r²SCAN+D3(BJ) run on Ag2Te2S [#2] finished: density of states within about 0.4 eV of the Fermi level = 0.375 states/eV per atom
r²SCAN run on Heusler MnCo2Si [#225], Au_Co defect, substitution level 1/16 finished: density of states within about 0.4 eV of the Fermi level = 0.247 states/eV per atom, spin polarisation near the Fermi level = 91.17 %, net spin moment of the cell = 42 μB, largest spin moment on one atom = 3.300 μB
HSE run on VMoPt4Si6 [#6], v_Si× defect (site 4 of 6), 24-atom supercell finished: density of states within about 0.4 eV of the Fermi level = 0.266 states/eV per atom
r²SCAN+SOC run on TaMo7 [#123], V_Mo× defect (site 3 of 4), 32-atom supercell finished: density of states within about 0.4 eV of the Fermi level = 0.593 states/eV per atom
GGA-PBEsol run on AgGa2Se4 [P-42m], neutral Se vacancy, 28-atom cell finished: density of states within about 0.4 eV of the Fermi level = 0.338 states/eV per atom
r²SCAN+D3(BJ)-ATM run on TiSn3S6Te2 [#156], P_S defect (site 3 of 6), substitution level 1/24 finished: density of states within about 0.4 eV of the Fermi level = 0.194 states/eV per atom
r²SCAN+D3(BJ)+SOC run on WMo4Rh5 [#123] finished: density of states within about 0.4 eV of the Fermi level = 0.586 states/eV per atom
r²SCAN+SOC run on Pt5Pd [P4/mmm] finished: density of states within about 0.4 eV of the Fermi level = 1.406 states/eV per atom
GGA-PBEsol run on cubic Laves phase TiCo2, Ge_Ti defect, with 12.5% germanium finished: density of states within about 0.4 eV of the Fermi level = 1.391 states/eV per atom, spin polarisation near the Fermi level = -6.12 %, net spin moment of the cell = 1.994 μB, largest spin moment on one atom = 0.202 μB
r²SCAN run on LaRu2Ga2 [#139], Pt_Ru defect, substitution level 1/10 finished: density of states within about 0.4 eV of the Fermi level = 0.635 states/eV per atom
r²SCAN run on Co2Ni2Ge3Si5 [#8] finished: density of states within about 0.4 eV of the Fermi level = 0.221 states/eV per atom
AM05 run on Mg3Au2Zn2 [#65] (remark: doubtful) finished: density of states within about 0.4 eV of the Fermi level = 0.269 states/eV per atom
BEEF-vdW run on MnCo2Sn [#123] finished: density of states within about 0.4 eV of the Fermi level = 0.543 states/eV per atom, spin polarisation near the Fermi level = 31.88 %, largest spin moment on one atom = 3.192 μB [experiment: MnCo2Sn (L2_1, Fm-3m): ordered moment = 3.6 μB (for Mn)]
r²SCAN run on Zr4V3N7 [R3m], S substituting for N (site 7 of 7), 4.76% S (remark: doubtful: the cells may be in different spin or electronic states, so their differences needn't come from the stated change) finished: density of states within about 0.4 eV of the Fermi level = 0.433 states/eV per atom, net spin moment of the cell = 9.156 μB
HSE run on Ca2CoPt3Si4 [P-4m2], neutral Ca interstitial, 30-atom cell (remark: doubtful: the cells may be in different spin or electronic states, so their differences needn't come from the stated change) finished: density of states within about 0.4 eV of the Fermi level = 0.310 states/eV per atom, spin polarisation near the Fermi level = 3.62 %, net spin moment of the cell = 3.205 μB, largest spin moment on one atom = 1.466 μB
r²SCAN run on Ta2NbSiC4 [P3m1], P substituting for C (next to 1 Nb and 3 Ta), 1 in 16 finished: density of states within about 0.4 eV of the Fermi level = 0.362 states/eV per atom
GGA-PBEsol run on NbCo4Ni [#216], Nb_Ni× defect, 24-atom supercell finished: density of states within about 0.4 eV of the Fermi level = 1.439 states/eV per atom, spin polarisation near the Fermi level = -35.42 %, largest spin moment on one atom = 0.765 μB
HSE run on Fe4Pt5 [#139] finished: density of states within about 0.4 eV of the Fermi level = 0.300 states/eV per atom, spin polarisation near the Fermi level = -32.83 %, largest spin moment on one atom = 3.571 μB
r²SCAN run on Ti3VTe8 [R-3m] finished: density of states within about 0.4 eV of the Fermi level = 0.482 states/eV per atom, spin polarisation near the Fermi level = 36.34 %, largest spin moment on one atom = 1.794 μB
HSE run on Zn7Ga3 [P-1], neutral Zn-on-Ga antisite (10-fold site), 30-atom cell finished: density of states within about 0.4 eV of the Fermi level = 0.220 states/eV per atom
GFN1-xTB (tight binding) run on anti-CdI2-type Ti2O [#164], Pb_Ti defect, substitution level 1/18 finished: density of states within about 0.4 eV of the Fermi level = 2.703 states/eV per atom
GGA-PBEsol run on TiMoC [R3m], Ta substituting for Mo (site 2 of 2), 1 in 8 finished: density of states within about 0.4 eV of the Fermi level = 0.766 states/eV per atom
HSE run on Fe4Pt4Ni5 [#2] finished: density of states within about 0.4 eV of the Fermi level = 0.285 states/eV per atom, spin polarisation near the Fermi level = -27.74 %, largest spin moment on one atom = 3.523 μB
optPBE-vdW run on magnetite (Fe3O4), Re_Fe defect (6-fold site), with 8.33% rhenium (remark: doubtful) finished: density of states within about 0.4 eV of the Fermi level = 0.891 states/eV per atom, spin polarisation near the Fermi level = -47.46 %, net spin moment of the cell = 44.58 μB, largest spin moment on one atom = 3.767 μB
GGA-PBEsol run on Sn4Ge2PbSi [Cm] finished: density of states within about 0.4 eV of the Fermi level = 0.115 states/eV per atom, energy of mixing from Sn2GeSi and Sn2GePb in the R-3m structure = 0.424 meV/atom
r²SCAN+SOC run on D022 TiAl3 [#139], vanadium-on-Al substitution (site 2 of 2), substitution level 1/27 finished: density of states within about 0.4 eV of the Fermi level = 0.479 states/eV per atom
HSE run on MnFe3Se4 [P-42m], Te substituting for Se, 1 in 16 finished: density of states within about 0.4 eV of the Fermi level = 0.002 states/eV per atom, net spin moment of the cell = 4 μB, largest spin moment on one atom = 3.864 μB
rMS-RPBEl run on V3Mo3B4 [#5], Ti_V defect (6-fold site), substitution level 1/9 finished: density of states within about 0.4 eV of the Fermi level = 0.409 states/eV per atom
GGA-PBEsol run on Ti5Se4 [#87], Sn_Ti defect (7-fold site), substitution level 1/15 finished: density of states within about 0.4 eV of the Fermi level = 0.672 states/eV per atom
N12 run on LaPtSn2 [P21/m] finished: density of states within about 0.4 eV of the Fermi level = 0.448 states/eV per atom
HSE run on Cd3SnS4 [#123] finished: density of states within about 0.4 eV of the Fermi level = 0.063 states/eV per atom
HSE run on HfFeP [#62], S_P defect, substitution level 1/8 finished: density of states within about 0.4 eV of the Fermi level = 0.424 states/eV per atom